When the dissociation of CBr₂ into CBr and Br in the gas phase is calculated with B2GP-PLYP-D3(BJ)//ωB97X-D3(BJ) (remark: not checked against measurements), the bond cleavage energy at 0 K is 2.63 eV. When an isolated Ti adatom on Cu(110) is calculated with RPBE (remark: the same calculation in r2SCAN+rVV10 missed its lab check on metal adatoms; the adatom is metastable, as it's lower once it enters or rearranges the surface), the adatom adsorption energy, E_ads = E(slab+atom) − E(slab) − E(atom) is -3.586 eV. We ran r²SCAN+rVV10 on the reaction O-H* + MoO2Cl2 → O-MoO2Cl* + HCl at a full inhibitor layer of (dimethylamino)trimethylsilane (bound by SiMe3(NMe2) + H* → SiC3H9* + C2H7N; 2.7 per nm²) on amorphous MoO₃ with an OH density of 4.1 nm⁻², as a model of native Mo oxide (in-plane cell area 1.46 nm²) (remark: not checked against measurements; a surface atom is drawn up, over an unknown barrier; one patch of a glass that a learned potential made) and found that its ΔEr for non-interacting reactants going to non-interacting products is 0.14 eV. We ran r²SCAN on r²SCAN+rVV10 geometries on a surface Mo atom (bonded to 10 Mo, and to Cl and Ta of the adsorbate; 0.1 Å above the adsorbate-free surface's top heavy atom; one of 4 alike) beside reacted TaCl5 (split into Cl3Ta (on Mo) and 2 × Cl (on Mo)) on adsorbate-free Mo (110) facet (coverage = 0.89/nm2) (remark: other products may be lower) and found that its Bader effective charge of molybdenum in the ground state is 0.09 e, its Bader charge on core-ionised Mo, counting the hole's positive charge is -0.36 e and its range of initial-state Mo 3d5/2 core-level shifts among like atoms (max − min) is 0.28 eV. We ran r²SCAN+rVV10 on vacant Sn site in free-standing monolayer 1T-SnSe₂ (remark: the same atoms are lower as another defect; such values missed their lab check) and found that its (2+/+) defect level above the top of the valence band is 0.25 eV, its (2+/+) defect level below the bottom of the conduction band is 0.85 eV, its absolute (+2/+1) transition level (vacuum level = 0) is -6.08 eV, its (+/0) defect level above the top of the valence band is 0.13 eV, its (+/0) defect level below the bottom of the conduction band is 0.97 eV and its absolute (+1/0) transition level (vacuum level = 0) is -6.20 eV. We ran ωB97M-V with measured sublimation enthalpies and rev-vdW-DF2's formation energy of the solid on the reaction of gaseous W(CH₃)₆ with 4 SiH₃Cl(g) to give solid WSi₂, 2 SiCl₂(g), 6 H₂(g) and 6 CH₃(g) (remark: this method missed its lab check) and found that its ΔrH(298 K) is 7.81 eV. We ran r²SCAN+rVV10 on the polar Pca2₁ phase of ZrO₂ with 6.25 cat.% Ge (polar-phase (111) in-plane lattice, ε∥ = -2%, this phase in its lowest-energy epitaxial orientation, single quasirandom Zr₃₀Ge₂O₆₄ supercell) and found that its effective coordination number of Ge is 5.3, its average length of bonds to Ge is 1.894 Å, its effective coordination number of Zr is 6.5, its average length of bonds to Zr is 2.122 Å, its effective coordination number of O is 3.2 and its average length of bonds to O is 2.102 Å. When a free-standing (100) slab of monoclinic (P21/c) HfO₂ with 6 cation layers (exchange of one O for 2 Cl on both faces, 1 per face per 27 Å² cell) is calculated with r²SCAN+rVV10 (remark: not checked against measurements), the average bond length of 4-fold coordinated surface O is 2.20 Å and the mean Bader charge qB of μ_4-O at the surface is -1.36 e. We ran unimolecular rate theory on ωB97M(2)//PBE0-D3(BJ) on gaseous CH2F2 (10 Pa partial pressure, N₂ buffer gas at 100 Pa) (remark: the same calculation in ωB97M-V missed its lab check on main-group rates) and found that its log10(k_tot/s⁻¹) for one-step unimolecular decomposition at 100 °C is -33.0, its log10(k_tot/s⁻¹) for one-step unimolecular decomposition at 200 °C is -23.4, its log10(k_tot/s⁻¹) for one-step unimolecular decomposition at 300 °C is -17.1 and its log10(k_tot/s⁻¹) for one-step unimolecular decomposition at 400 °C is -12.8. When MoCl5 adsorbed on a full inhibitor layer of methanesulfonic acid (bound by MeSO3H → CH3SO3* + ½ H2; 6.1 per nm²) on bare W(110) (1.48 nm² cell) is calculated with optB88-vdW//r²SCAN+rVV10 (remark: not checked against measurements; the adsorbed precursor is ionized, so this holds only at about one per cell), the energy change on adsorption of the intact molecule (negative if bound) is -1.87 eV. When the etch step (*O)2SiF2 + NH3(g) → (*O)SiF2(NH2) + *OH (NH3 breaking the Si-O back bond; once the site has reacted with 1 HF) on (101) surface of α-cristobalite SiO₂ with a single-silanol density of 4.9 nm⁻² (A_cell = 1.63 nm²) is calculated with HSE06-D3(BJ)//r²SCAN+rVV10 with a CCSD(T) cluster correction (remark: not checked against measurements), the adsorption energy of the pre-reaction complex (negative if exothermic) is -0.68 eV and the E(product) − E(separated reactants) is 0.35 eV. We ran ωB97M-V//ωB97X-D3(BJ) on the gas-phase dissociation CoFCl⁻ → CoCl + F⁻ (remark: not checked against measurements) and found that its dissociation energy at 0 K is 3.94 eV. When an O atom (bonded to 2 In and 1 Ga; 3.87 Å from the defect) at interstitial H (charge +1; as a hydroxyl; nearest metals Zn at 2.5 Å, In at 2.6 Å, Zn at 2.6 Å, In at 2.8 Å and In at 3.0 Å) in low-density a-InGaZnO₄ (ρ = 4.75 g/cm³) is calculated with r2SCAN (remark: such values missed their lab check; a learned potential made the glass), the ¹⁷O quadrupolar coupling constant C_Q is 3.64 MHz and the quadrupolar asymmetry is 0.70. When a Ga atom (bonded to 4 O; 3.37 Å from the defect) at an O vacancy (charge +2; the missing O was bonded to 2 In and 1 Ga; nearest metals Ga at 2.1 Å, In at 2.4 Å, In at 2.7 Å, Ga at 3.0 Å and Ga at 3.4 Å) in amorphous ternary oxide containing indium and gallium in a mole ratio of 1 to 2 is calculated with HSE06 on r²SCAN geometries (remark: such values missed their lab check; a learned potential made the glass; the sign means little, as η is near 1), the C_Q (e²qQ/h) of ⁷¹Ga is -12.3 MHz. We ran ωB97M(2) with measured sublimation enthalpies on the reaction Ru(CO)5(g) + 5/2 O2(g) → Ru(s) + 5 CO2(g) (remark: the same calculation in ωB97M-V missed its lab check) and found that its ΔrH(298 K) is -12.22 eV. When the isolated neutral Mg–Si diatomic system (spin treatment: unrestricted, state: lowest found) is calculated with scalar-relativistic ωB97M-V (remark: unlike r2SCAN's), the number of excess majority-spin electrons at a distance of 0.15 Å is 0.00 and the number of excess majority-spin electrons at a distance of 0.8 Å is 0.00.